Relaxed structures from a DFT study of the reaction O-H* + O-SnI3* → (O)2SnI2* + HI (later ligand exchange; following O-H* + SnI4 → O-SnI3* + HI; the grafted Sn is bonded to one O and one OH of the surface) on hydroxylated rutile SnO2(110), with 4.7 terminal OH and 4.7 bridging OH per nm²

They can include metastable forms and reference structures, such as a clean host or a free molecule. Learned potentials proposed many of the starting structures, and made any amorphous part.

A slab (H23I3O108Sn49), relaxed in r2SCAN+rVV10 with the first 90 atoms held:
183
Lattice="11.7086 0 0 4.0184 10.9974 0 0 0 30" pbc="T T F"
H 0.828 0.143 6.003
H 3.453 1.976 6.006
H 6.062 3.806 6
H 8.692 5.643 6.003
H 11.317 7.475 6.007
H 13.927 9.304 6.001
O 2.922 1.295 6.444
O 5.537 3.125 6.444
O 8.164 4.962 6.444
O 10.786 6.794 6.445
O 13.402 8.622 6.445
O 4.319 10.459 6.444
H 6.565 1.755 6.693
H 9.187 3.588 6.692
H 11.807 5.422 6.694
H 2.718 7.256 6.695
H 5.341 9.089 6.694
H 7.963 10.921 6.693
O 7.095 1.01 7.107
O 9.716 2.843 7.107
O 12.337 4.676 7.109
O 3.249 6.51 7.108
O 5.871 8.343 7.108
O 8.492 10.176 7.108
O 9.669 0.12 8.24
O 12.29 1.953 8.241
O 3.202 3.786 8.242
O 5.824 5.619 8.24
O 8.445 7.452 8.241
O 11.066 9.284 8.242
Sn 2.659 1.777 8.392
Sn 5.279 3.61 8.392
Sn 7.901 5.443 8.391
Sn 10.522 7.275 8.392
Sn 13.143 9.109 8.392
Sn 4.056 10.942 8.392
Sn 8.5 1.793 8.464
Sn 11.122 3.626 8.466
Sn 2.034 5.459 8.466
Sn 4.655 7.292 8.465
Sn 7.277 9.125 8.466
Sn 9.898 10.958 8.466
O 4.719 1.633 8.638
O 7.339 3.466 8.635
O 9.961 5.299 8.638
O 12.582 7.132 8.639
O 3.494 8.965 8.635
O 6.116 10.798 8.637
O 7.262 0.776 9.745
O 9.883 2.609 9.745
O 12.504 4.442 9.746
O 3.417 6.274 9.745
O 6.038 8.107 9.745
O 8.659 9.94 9.746
O 11.658 0.071 10.449
O 2.571 1.904 10.45
O 5.192 3.738 10.449
O 7.813 5.571 10.449
O 10.434 7.403 10.45
O 13.055 9.236 10.45
Sn 1.314 0.911 11.747
O 5.114 1.058 11.712
Sn 3.936 2.744 11.747
O 7.735 2.891 11.712
Sn 6.556 4.577 11.747
O 10.356 4.724 11.713
Sn 9.178 6.41 11.747
O 12.977 6.557 11.713
Sn 11.799 8.243 11.747
O 3.89 8.39 11.713
Sn 14.42 10.076 11.748
O 6.511 10.223 11.714
Sn 7.173 0.905 11.802
Sn 9.794 2.737 11.802
Sn 12.415 4.57 11.802
Sn 3.328 6.403 11.802
Sn 5.949 8.236 11.802
Sn 8.57 10.069 11.803
O 9.226 0.759 11.857
O 11.847 2.592 11.857
O 2.76 4.425 11.857
O 5.381 6.258 11.858
O 8.002 8.091 11.858
O 10.623 9.924 11.857
O 2.657 1.782 13.054
O 5.278 3.615 13.054
O 7.899 5.448 13.054
O 10.52 7.281 13.055
O 13.141 9.114 13.055
O 4.054 10.947 13.054
O 7.124 0.973 13.848
O 9.748 2.808 13.849
O 3.277 6.475 13.846
O 5.9 8.308 13.848
O 8.522 10.139 13.848
O 12.364 4.641 13.85
O 12.264 2.001 15.047
O 3.173 3.829 15.042
O 5.797 5.665 15.044
O 8.418 7.496 15.047
Sn 11.696 0.021 15.099
O 9.643 0.163 15.053
Sn 2.608 1.851 15.099
Sn 5.228 3.685 15.096
Sn 7.851 5.518 15.1
Sn 10.471 7.349 15.101
Sn 13.091 9.184 15.101
O 11.038 9.326 15.051
Sn 5.843 0.012 15.16
O 4.666 1.698 15.186
Sn 8.467 1.847 15.155
O 7.288 3.532 15.188
Sn 11.089 3.681 15.163
O 9.909 5.364 15.186
Sn 13.708 5.51 15.151
O 12.531 7.197 15.196
Sn 4.62 7.345 15.151
O 3.442 9.031 15.19
Sn 7.243 9.177 15.155
O 6.063 10.863 15.187
O 7.214 0.848 16.448
O 3.361 6.35 16.447
O 9.833 2.688 16.453
O 12.45 4.538 16.466
O 5.98 8.187 16.452
O 8.6 10.011 16.456
O 5.137 3.813 17.144
O 11.62 0.142 17.154
O 2.516 1.977 17.155
O 7.771 5.642 17.155
O 10.393 7.456 17.162
O 13.005 9.298 17.162
O 5.062 1.113 18.237
O 7.689 2.947 18.253
O 10.312 4.789 18.278
O 3.816 8.442 18.264
O 6.455 10.278 18.289
Sn 1.285 0.962 18.445
Sn 3.907 2.784 18.427
Sn 6.531 4.612 18.423
Sn 9.142 6.456 18.449
O 12.96 6.635 18.358
Sn 11.758 8.29 18.438
Sn 14.388 10.132 18.422
Sn 7.122 0.97 18.505
Sn 9.745 2.812 18.514
Sn 12.372 4.642 18.53
Sn 3.299 6.465 18.499
Sn 5.892 8.301 18.507
Sn 8.516 10.139 18.522
O 9.203 0.807 18.638
O 5.366 6.288 18.633
O 10.589 9.958 18.636
O 11.824 2.634 18.662
O 2.742 4.469 18.662
O 7.971 8.13 18.674
O 2.691 1.746 19.792
O 5.318 3.554 19.763
O 7.918 5.408 19.794
O 10.551 7.244 19.803
O 13.1 9.182 19.784
O 4.072 10.912 19.79
H 3.224 1.009 20.222
H 5.848 2.814 20.192
H 8.442 4.67 20.226
H 11.078 6.503 20.226
H 4.585 10.166 20.211
O 6.849 1.446 20.448
O 5.526 8.694 20.431
O 9.48 3.293 20.458
O 12.123 5.12 20.475
O 3.25 6.839 20.534
H 13.522 8.632 20.47
O 8.321 10.687 20.457
H 6.277 0.781 20.862
H 8.97 2.608 20.914
H 11.612 4.437 20.932
H 2.713 6.169 20.988
H 7.945 10.006 21.037
Sn 4.905 7.663 21.983
I 5.072 5.099 22.818
I 14.547 9.035 23.088
I 7.07 8.652 23.405

A slab (H23I3O108Sn49), relaxed in r2SCAN+rVV10 with the first 90 atoms held:
183
Lattice="11.7086 0 0 4.0184 10.9974 0 0 0 30" pbc="T T F"
H 0.828 0.143 6.003
H 3.453 1.976 6.006
H 6.062 3.806 6
H 8.692 5.643 6.003
H 11.317 7.475 6.007
H 13.927 9.304 6.001
O 2.922 1.295 6.444
O 5.537 3.125 6.444
O 8.164 4.962 6.444
O 10.786 6.794 6.445
O 13.402 8.622 6.445
O 4.319 10.459 6.444
H 6.565 1.755 6.693
H 9.187 3.588 6.692
H 11.807 5.422 6.694
H 2.718 7.256 6.695
H 5.341 9.089 6.694
H 7.963 10.921 6.693
O 7.095 1.01 7.107
O 9.716 2.843 7.107
O 12.337 4.676 7.109
O 3.249 6.51 7.108
O 5.871 8.343 7.108
O 8.492 10.176 7.108
O 9.669 0.12 8.24
O 12.29 1.953 8.241
O 3.202 3.786 8.242
O 5.824 5.619 8.24
O 8.445 7.452 8.241
O 11.066 9.284 8.242
Sn 2.659 1.777 8.392
Sn 5.279 3.61 8.392
Sn 7.901 5.443 8.391
Sn 10.522 7.275 8.392
Sn 13.143 9.109 8.392
Sn 4.056 10.942 8.392
Sn 8.5 1.793 8.464
Sn 11.122 3.626 8.466
Sn 2.034 5.459 8.466
Sn 4.655 7.292 8.465
Sn 7.277 9.125 8.466
Sn 9.898 10.958 8.466
O 4.719 1.633 8.638
O 7.339 3.466 8.635
O 9.961 5.299 8.638
O 12.582 7.132 8.639
O 3.494 8.965 8.635
O 6.116 10.798 8.637
O 7.262 0.776 9.745
O 9.883 2.609 9.745
O 12.504 4.442 9.746
O 3.417 6.274 9.745
O 6.038 8.107 9.745
O 8.659 9.94 9.746
O 11.658 0.071 10.449
O 2.571 1.904 10.45
O 5.192 3.738 10.449
O 7.813 5.571 10.449
O 10.434 7.403 10.45
O 13.055 9.236 10.45
Sn 1.314 0.911 11.747
O 5.114 1.058 11.712
Sn 3.936 2.744 11.747
O 7.735 2.891 11.712
Sn 6.556 4.577 11.747
O 10.356 4.724 11.713
Sn 9.178 6.41 11.747
O 12.977 6.557 11.713
Sn 11.799 8.243 11.747
O 3.89 8.39 11.713
Sn 14.42 10.076 11.748
O 6.511 10.223 11.714
Sn 7.173 0.905 11.802
Sn 9.794 2.737 11.802
Sn 12.415 4.57 11.802
Sn 3.328 6.403 11.802
Sn 5.949 8.236 11.802
Sn 8.57 10.069 11.803
O 9.226 0.759 11.857
O 11.847 2.592 11.857
O 2.76 4.425 11.857
O 5.381 6.258 11.858
O 8.002 8.091 11.858
O 10.623 9.924 11.857
O 2.657 1.782 13.054
O 5.278 3.615 13.054
O 7.899 5.448 13.054
O 10.52 7.281 13.055
O 13.141 9.114 13.055
O 4.054 10.947 13.054
O 7.123 0.975 13.848
O 9.742 2.81 13.847
O 12.365 4.641 13.848
O 3.275 6.472 13.848
O 5.899 8.308 13.844
O 8.524 10.143 13.848
O 9.646 0.166 15.046
O 12.26 1.994 15.043
O 5.798 5.667 15.038
O 8.415 7.495 15.038
Sn 11.696 0.018 15.106
Sn 2.604 1.851 15.105
Sn 5.229 3.687 15.098
O 3.175 3.83 15.052
Sn 7.85 5.517 15.102
Sn 4.622 7.345 15.146
Sn 10.469 7.351 15.098
Sn 7.243 9.177 15.143
Sn 13.094 9.186 15.1
O 11.039 9.33 15.05
Sn 5.845 0.016 15.161
O 4.665 1.7 15.191
Sn 8.467 1.846 15.155
O 7.288 3.533 15.19
Sn 11.086 3.677 15.155
O 9.907 5.364 15.19
Sn 13.706 5.512 15.157
O 12.528 7.198 15.19
O 3.446 9.03 15.186
O 6.064 10.859 15.19
O 12.454 4.508 16.447
O 5.983 8.192 16.448
O 7.213 0.857 16.451
O 9.833 2.68 16.453
O 3.372 6.357 16.451
O 8.597 10.009 16.451
O 11.622 0.128 17.175
O 2.509 1.955 17.161
O 5.145 3.83 17.151
O 7.751 5.654 17.162
O 10.364 7.482 17.151
O 13.028 9.307 17.151
O 5.057 1.118 18.223
O 10.303 4.786 18.245
O 12.921 6.612 18.229
O 7.689 2.961 18.273
O 3.855 8.454 18.304
O 6.467 10.275 18.338
Sn 3.905 2.793 18.412
Sn 6.523 4.627 18.449
Sn 9.143 6.454 18.44
Sn 11.768 8.287 18.412
Sn 1.273 0.949 18.473
Sn 7.117 0.984 18.512
Sn 9.746 2.809 18.515
Sn 12.363 4.64 18.505
Sn 3.274 6.47 18.503
Sn 5.892 8.319 18.495
Sn 8.538 10.134 18.504
Sn 14.386 10.133 18.457
O 2.735 4.465 18.644
O 10.611 9.964 18.621
O 9.191 0.806 18.66
O 11.825 2.632 18.659
O 5.361 6.317 18.697
O 7.959 8.128 18.693
O 2.694 1.769 19.783
O 5.303 3.57 19.783
O 7.929 5.41 19.807
O 10.551 7.245 19.783
O 13.168 9.04 19.771
O 4.088 10.873 19.819
H 3.219 1.062 20.245
H 5.835 2.811 20.192
H 8.456 4.666 20.228
H 11.084 6.501 20.199
H 13.683 8.267 20.174
O 6.784 1.455 20.445
O 12.101 5.133 20.447
O 2.958 6.962 20.432
O 8.406 10.663 20.443
O 9.541 3.344 20.452
O 5.661 8.682 20.569
H 6.194 0.784 20.825
H 11.55 4.462 20.878
H 2.442 6.286 20.896
H 9.219 2.611 20.998
H 8.042 9.975 21.012
H 5.607 7.846 21.062
Sn 4.394 10.045 21.714
I 9.669 0.128 22.463
I 2.169 0.638 22.938
I 4.302 7.908 23.466

A slab (H23I3O108Sn49), relaxed in r2SCAN+rVV10 with the first 90 atoms held:
183
Lattice="11.7086 0 0 4.0184 10.9974 0 0 0 30" pbc="T T F"
H 0.828 0.143 6.003
H 3.453 1.976 6.006
H 6.062 3.806 6
H 8.692 5.643 6.003
H 11.317 7.475 6.007
H 13.927 9.304 6.001
O 2.922 1.295 6.444
O 5.537 3.125 6.444
O 8.164 4.962 6.444
O 10.786 6.794 6.445
O 13.402 8.622 6.445
O 4.319 10.459 6.444
H 6.565 1.755 6.693
H 9.187 3.588 6.692
H 11.807 5.422 6.694
H 2.718 7.256 6.695
H 5.341 9.089 6.694
H 7.963 10.921 6.693
O 7.095 1.01 7.107
O 9.716 2.843 7.107
O 12.337 4.676 7.109
O 3.249 6.51 7.108
O 5.871 8.343 7.108
O 8.492 10.176 7.108
O 9.669 0.12 8.24
O 12.29 1.953 8.241
O 3.202 3.786 8.242
O 5.824 5.619 8.24
O 8.445 7.452 8.241
O 11.066 9.284 8.242
Sn 2.659 1.777 8.392
Sn 5.279 3.61 8.392
Sn 7.901 5.443 8.391
Sn 10.522 7.275 8.392
Sn 13.143 9.109 8.392
Sn 4.056 10.942 8.392
Sn 8.5 1.793 8.464
Sn 11.122 3.626 8.466
Sn 2.034 5.459 8.466
Sn 4.655 7.292 8.465
Sn 7.277 9.125 8.466
Sn 9.898 10.958 8.466
O 4.719 1.633 8.638
O 7.339 3.466 8.635
O 9.961 5.299 8.638
O 12.582 7.132 8.639
O 3.494 8.965 8.635
O 6.116 10.798 8.637
O 7.262 0.776 9.745
O 9.883 2.609 9.745
O 12.504 4.442 9.746
O 3.417 6.274 9.745
O 6.038 8.107 9.745
O 8.659 9.94 9.746
O 11.658 0.071 10.449
O 2.571 1.904 10.45
O 5.192 3.738 10.449
O 7.813 5.571 10.449
O 10.434 7.403 10.45
O 13.055 9.236 10.45
Sn 1.314 0.911 11.747
O 5.114 1.058 11.712
Sn 3.936 2.744 11.747
O 7.735 2.891 11.712
Sn 6.556 4.577 11.747
O 10.356 4.724 11.713
Sn 9.178 6.41 11.747
O 12.977 6.557 11.713
Sn 11.799 8.243 11.747
O 3.89 8.39 11.713
Sn 14.42 10.076 11.748
O 6.511 10.223 11.714
Sn 7.173 0.905 11.802
Sn 9.794 2.737 11.802
Sn 12.415 4.57 11.802
Sn 3.328 6.403 11.802
Sn 5.949 8.236 11.802
Sn 8.57 10.069 11.803
O 9.226 0.759 11.857
O 11.847 2.592 11.857
O 2.76 4.425 11.857
O 5.381 6.258 11.858
O 8.002 8.091 11.858
O 10.623 9.924 11.857
O 2.657 1.782 13.054
O 5.278 3.615 13.054
O 7.899 5.448 13.054
O 10.52 7.281 13.055
O 13.141 9.114 13.055
O 4.054 10.947 13.054
O 7.122 0.975 13.847
O 9.743 2.811 13.847
O 12.365 4.641 13.847
O 3.276 6.473 13.847
O 5.9 8.308 13.845
O 8.523 10.142 13.85
O 9.647 0.166 15.043
O 12.259 1.994 15.044
O 5.798 5.666 15.04
O 8.415 7.495 15.043
Sn 11.696 0.017 15.105
Sn 8.468 1.846 15.149
Sn 2.605 1.851 15.101
Sn 5.229 3.688 15.099
O 3.176 3.831 15.052
Sn 7.85 5.517 15.102
Sn 4.622 7.346 15.147
Sn 10.469 7.351 15.098
Sn 7.243 9.177 15.15
Sn 13.093 9.187 15.101
O 11.038 9.331 15.051
Sn 5.843 0.015 15.163
O 4.667 1.702 15.189
O 7.288 3.532 15.194
Sn 11.086 3.677 15.156
O 9.907 5.363 15.188
Sn 13.707 5.512 15.156
O 12.53 7.199 15.189
O 3.444 9.03 15.189
O 6.062 10.859 15.19
O 7.222 0.852 16.447
O 12.454 4.51 16.445
O 3.373 6.354 16.45
O 5.98 8.19 16.45
O 9.83 2.677 16.454
O 8.593 10.018 16.457
O 10.369 7.48 17.148
O 11.616 0.131 17.175
O 2.514 1.952 17.153
O 5.143 3.833 17.157
O 7.753 5.648 17.163
O 13.023 9.314 17.155
O 5.082 1.138 18.214
O 10.299 4.79 18.238
O 12.923 6.615 18.223
O 7.692 2.959 18.295
O 3.853 8.452 18.298
O 6.459 10.272 18.329
Sn 3.901 2.788 18.413
Sn 6.524 4.628 18.447
Sn 9.143 6.461 18.438
Sn 11.767 8.287 18.416
Sn 1.276 0.952 18.465
Sn 7.119 0.974 18.501
Sn 9.751 2.812 18.515
Sn 12.361 4.644 18.501
Sn 3.274 6.468 18.502
Sn 5.892 8.318 18.501
Sn 8.528 10.139 18.516
Sn 14.388 10.129 18.457
O 11.829 2.634 18.647
O 2.733 4.462 18.641
O 10.604 9.957 18.62
O 9.19 0.805 18.685
O 5.361 6.314 18.699
O 7.955 8.127 18.669
O 2.705 1.743 19.774
O 5.294 3.582 19.794
O 7.923 5.418 19.809
O 10.552 7.243 19.781
O 13.171 9.045 19.781
O 4.081 10.89 19.817
H 3.241 0.993 20.191
H 5.796 2.852 20.245
H 11.086 6.498 20.196
H 13.686 8.268 20.178
H 8.442 4.695 20.255
O 12.1 5.135 20.443
O 2.945 6.946 20.432
O 8.242 10.632 20.435
O 6.681 1.303 20.451
O 9.595 3.354 20.455
O 5.607 8.683 20.562
H 5.053 0.004 20.782
H 11.526 4.471 20.856
H 2.409 6.271 20.875
H 7.438 1.155 21.035
H 9.534 2.605 21.067
H 5.599 7.861 21.077
Sn 4.436 10.096 21.701
I 9.7 0.279 22.498
I 2.142 0.723 22.954
I 4.177 8.007 23.469

A slab (H23I3O108Sn49), relaxed in r2SCAN+rVV10 with the first 90 atoms held:
183
Lattice="11.7086 0 0 4.0184 10.9974 0 0 0 30" pbc="T T F"
H 0.828 0.143 6.003
H 3.453 1.976 6.006
H 6.062 3.806 6
H 8.692 5.643 6.003
H 11.317 7.475 6.007
H 13.927 9.304 6.001
O 2.922 1.295 6.444
O 5.537 3.125 6.444
O 8.164 4.962 6.444
O 10.786 6.794 6.445
O 13.402 8.622 6.445
O 4.319 10.459 6.444
H 6.565 1.755 6.693
H 9.187 3.588 6.692
H 11.807 5.422 6.694
H 2.718 7.256 6.695
H 5.341 9.089 6.694
H 7.963 10.921 6.693
O 7.095 1.01 7.107
O 9.716 2.843 7.107
O 12.337 4.676 7.109
O 3.249 6.51 7.108
O 5.871 8.343 7.108
O 8.492 10.176 7.108
O 9.669 0.12 8.24
O 12.29 1.953 8.241
O 3.202 3.786 8.242
O 5.824 5.618 8.24
O 8.445 7.452 8.241
O 11.066 9.284 8.242
Sn 2.659 1.777 8.392
Sn 5.279 3.61 8.392
Sn 7.901 5.443 8.391
Sn 10.522 7.275 8.392
Sn 13.143 9.109 8.392
Sn 4.056 10.942 8.392
Sn 8.5 1.793 8.464
Sn 11.122 3.626 8.466
Sn 2.034 5.459 8.466
Sn 4.655 7.292 8.465
Sn 7.277 9.125 8.466
Sn 9.898 10.958 8.466
O 4.719 1.633 8.638
O 7.339 3.466 8.635
O 9.961 5.299 8.638
O 12.582 7.132 8.638
O 3.494 8.965 8.635
O 6.116 10.798 8.637
O 7.262 0.776 9.745
O 9.883 2.609 9.745
O 12.504 4.442 9.746
O 3.417 6.274 9.746
O 6.038 8.107 9.745
O 8.659 9.94 9.746
O 11.658 0.071 10.449
O 2.571 1.904 10.45
O 5.192 3.738 10.449
O 7.813 5.57 10.449
O 10.434 7.403 10.45
O 13.056 9.236 10.45
Sn 1.314 0.911 11.747
O 5.114 1.058 11.712
Sn 3.936 2.744 11.747
O 7.735 2.891 11.712
Sn 6.556 4.577 11.747
O 10.356 4.724 11.713
Sn 9.178 6.41 11.747
O 12.977 6.557 11.713
Sn 11.799 8.243 11.747
O 3.89 8.39 11.713
Sn 14.42 10.076 11.748
O 6.511 10.223 11.714
Sn 7.173 0.904 11.802
Sn 9.794 2.737 11.802
Sn 12.415 4.57 11.802
Sn 3.328 6.403 11.802
Sn 5.949 8.236 11.802
Sn 8.57 10.069 11.802
O 9.226 0.759 11.857
O 11.847 2.592 11.857
O 2.76 4.425 11.858
O 5.381 6.258 11.858
O 8.002 8.091 11.858
O 10.623 9.924 11.857
O 2.657 1.782 13.054
O 5.278 3.615 13.054
O 7.899 5.448 13.054
O 10.52 7.28 13.054
O 13.141 9.114 13.054
O 4.054 10.947 13.054
O 7.126 0.973 13.848
O 9.746 2.804 13.848
O 12.37 4.639 13.848
O 3.278 6.473 13.85
O 5.899 8.307 13.846
O 8.521 10.14 13.847
O 3.177 3.833 15.048
O 5.795 5.662 15.043
O 8.419 7.498 15.044
O 11.04 9.328 15.048
Sn 11.695 0.018 15.103
O 9.642 0.161 15.053
Sn 2.609 1.853 15.099
O 12.265 1.995 15.055
Sn 5.23 3.683 15.099
Sn 7.85 5.517 15.096
Sn 10.473 7.35 15.099
Sn 13.093 9.181 15.101
Sn 5.846 0.013 15.154
O 4.666 1.698 15.185
Sn 8.464 1.844 15.161
O 7.287 3.53 15.184
Sn 11.089 3.679 15.155
O 9.909 5.364 15.186
Sn 13.71 5.514 15.161
O 12.532 7.197 15.183
Sn 4.621 7.342 15.15
O 3.444 9.029 15.195
Sn 7.242 9.177 15.15
O 6.063 10.863 15.19
O 9.835 2.68 16.448
O 5.981 8.184 16.445
O 7.201 0.848 16.455
O 12.454 4.524 16.452
O 3.362 6.373 16.465
O 8.6 10.023 16.451
O 7.761 5.641 17.144
O 11.61 0.128 17.166
O 2.536 1.972 17.155
O 5.139 3.805 17.155
O 10.398 7.47 17.154
O 13.017 9.285 17.162
O 7.685 2.946 18.241
O 5.056 1.111 18.293
O 10.31 4.778 18.254
O 12.936 6.622 18.28
O 6.436 10.272 18.273
Sn 1.285 0.968 18.423
Sn 3.907 2.795 18.446
Sn 6.53 4.616 18.426
Sn 9.154 6.443 18.421
Sn 11.764 8.288 18.449
O 3.877 8.469 18.367
Sn 14.378 10.12 18.441
Sn 7.116 0.975 18.523
Sn 9.747 2.798 18.506
Sn 12.367 4.646 18.513
Sn 3.286 6.474 18.53
Sn 5.923 8.294 18.497
Sn 8.514 10.13 18.507
O 9.186 0.791 18.63
O 11.829 2.644 18.63
O 7.992 8.119 18.614
O 2.738 4.466 18.662
O 5.363 6.298 18.652
O 10.593 9.962 18.672
O 11.685 0.047 19.765
O 2.677 1.745 19.794
O 5.313 3.579 19.793
O 7.937 5.391 19.765
O 10.541 7.241 19.793
O 13.174 9.075 19.806
H 3.194 0.999 20.21
H 5.846 2.842 20.222
H 8.466 4.654 20.196
H 11.066 6.5 20.224
H 13.703 8.334 20.227
O 9.477 3.274 20.45
O 8.153 10.512 20.436
O 6.918 1.52 20.458
O 12.099 5.128 20.458
O 3.042 6.952 20.477
O 5.932 8.595 20.539
H 4.307 10.674 20.614
H 8.903 2.611 20.865
H 11.586 4.444 20.912
H 2.532 6.27 20.936
H 6.514 0.848 21.031
H 5.347 7.965 20.989
Sn 7.475 9.497 21.976
I 7.855 6.969 22.843
I 5.272 10.739 23.022
I 9.446 10.721 23.502

A slab (H22I2O108Sn49), relaxed in r2SCAN+rVV10 with the first 90 atoms held:
181
Lattice="11.7086 0 0 4.0184 10.9974 0 0 0 30" pbc="T T F"
H 0.828 0.143 6.003
H 3.453 1.976 6.006
H 6.062 3.806 6
H 8.692 5.643 6.003
H 11.317 7.475 6.007
H 13.927 9.304 6.001
O 2.922 1.295 6.444
O 5.537 3.125 6.444
O 8.164 4.962 6.444
O 10.786 6.794 6.445
O 13.402 8.622 6.445
O 4.319 10.459 6.444
H 6.565 1.755 6.693
H 9.187 3.588 6.692
H 11.807 5.422 6.694
H 2.718 7.256 6.695
H 5.341 9.089 6.694
H 7.963 10.921 6.693
O 7.095 1.01 7.107
O 9.716 2.843 7.107
O 12.337 4.676 7.109
O 3.249 6.51 7.108
O 5.871 8.343 7.108
O 8.492 10.176 7.108
O 9.669 0.12 8.24
O 12.29 1.953 8.241
O 3.202 3.786 8.242
O 5.824 5.618 8.24
O 8.445 7.452 8.241
O 11.066 9.284 8.242
Sn 2.659 1.777 8.392
Sn 5.279 3.61 8.392
Sn 7.901 5.443 8.391
Sn 10.522 7.275 8.392
Sn 13.143 9.109 8.392
Sn 4.056 10.942 8.392
Sn 8.5 1.793 8.464
Sn 11.122 3.626 8.466
Sn 2.034 5.459 8.466
Sn 4.655 7.292 8.465
Sn 7.277 9.125 8.466
Sn 9.898 10.958 8.466
O 4.719 1.633 8.638
O 7.339 3.466 8.635
O 9.961 5.299 8.638
O 12.582 7.132 8.638
O 3.494 8.965 8.635
O 6.116 10.798 8.637
O 7.262 0.776 9.745
O 9.883 2.609 9.745
O 12.504 4.442 9.746
O 3.417 6.274 9.746
O 6.038 8.107 9.745
O 8.659 9.94 9.746
O 11.658 0.071 10.449
O 2.571 1.904 10.45
O 5.192 3.738 10.449
O 7.813 5.57 10.449
O 10.434 7.403 10.45
O 13.056 9.236 10.45
Sn 1.314 0.911 11.747
O 5.114 1.058 11.712
Sn 3.936 2.744 11.747
O 7.735 2.891 11.712
Sn 6.556 4.577 11.747
O 10.356 4.724 11.713
Sn 9.178 6.41 11.747
O 12.977 6.557 11.713
Sn 11.799 8.243 11.747
O 3.89 8.39 11.713
Sn 14.42 10.076 11.748
O 6.511 10.223 11.714
Sn 7.173 0.904 11.802
Sn 9.794 2.737 11.802
Sn 12.415 4.57 11.802
Sn 3.328 6.403 11.802
Sn 5.949 8.236 11.802
Sn 8.57 10.069 11.802
O 9.226 0.759 11.857
O 11.847 2.592 11.857
O 2.76 4.425 11.858
O 5.381 6.258 11.858
O 8.002 8.091 11.858
O 10.623 9.924 11.857
O 2.657 1.782 13.054
O 5.278 3.615 13.054
O 7.899 5.448 13.054
O 10.52 7.28 13.054
O 13.141 9.114 13.054
O 4.054 10.947 13.054
O 7.123 0.977 13.847
O 9.743 2.808 13.847
O 12.368 4.642 13.847
O 8.519 10.141 13.848
O 3.279 6.475 13.85
O 5.897 8.307 13.85
O 9.641 0.165 15.043
O 12.262 1.995 15.045
O 3.177 3.833 15.047
O 5.797 5.663 15.045
O 8.415 7.498 15.041
O 11.04 9.331 15.043
Sn 11.694 0.018 15.101
Sn 2.606 1.855 15.098
Sn 5.23 3.685 15.098
Sn 7.85 5.519 15.099
Sn 10.469 7.353 15.099
Sn 13.093 9.183 15.099
Sn 5.845 0.013 15.152
O 4.666 1.698 15.191
Sn 8.466 1.846 15.156
O 7.288 3.532 15.188
Sn 11.087 3.679 15.15
O 9.908 5.365 15.19
Sn 13.71 5.515 15.161
O 12.528 7.198 15.187
Sn 4.621 7.343 15.161
O 3.444 9.03 15.192
Sn 7.239 9.178 15.155
O 6.063 10.864 15.191
O 12.454 4.508 16.446
O 7.206 0.854 16.452
O 9.832 2.683 16.451
O 3.364 6.361 16.463
O 5.986 8.186 16.461
O 8.611 10.011 16.45
O 11.604 0.135 17.16
O 2.521 1.979 17.154
O 5.146 3.81 17.152
O 7.759 5.651 17.155
O 10.372 7.487 17.152
O 13.012 9.308 17.153
O 12.916 6.612 18.227
O 5.059 1.122 18.277
O 7.684 2.955 18.264
O 10.306 4.783 18.258
O 3.85 8.459 18.315
O 6.472 10.295 18.257
Sn 1.28 0.959 18.426
Sn 3.903 2.801 18.428
Sn 6.521 4.63 18.437
Sn 9.149 6.454 18.433
Sn 11.77 8.289 18.429
Sn 14.379 10.123 18.447
Sn 7.124 0.98 18.511
Sn 9.744 2.809 18.509
Sn 12.366 4.64 18.5
Sn 3.271 6.478 18.531
Sn 5.897 8.304 18.522
Sn 8.53 10.142 18.502
O 2.731 4.464 18.648
O 9.199 0.802 18.66
O 11.822 2.631 18.656
O 5.349 6.3 18.655
O 7.98 8.129 18.696
O 10.602 9.968 18.653
O 2.679 1.763 19.792
O 5.305 3.577 19.79
O 7.929 5.407 19.786
O 10.555 7.242 19.783
O 13.168 9.064 19.791
O 4.073 10.923 19.798
H 3.206 1.051 20.234
H 5.834 2.835 20.209
H 8.457 4.666 20.21
H 11.08 6.501 20.209
H 13.693 8.298 20.203
H 4.572 10.184 20.238
O 12.11 5.125 20.449
O 6.87 1.462 20.459
O 9.489 3.296 20.457
O 2.889 6.923 20.454
O 5.682 8.753 20.476
O 8.283 10.52 20.478
H 2.302 6.248 20.829
H 6.357 0.774 20.906
H 8.966 2.615 20.903
H 11.594 4.44 20.898
Sn 7.17 9.343 21.594
I 8.519 7.408 22.82
I 2.036 0.037 23.337
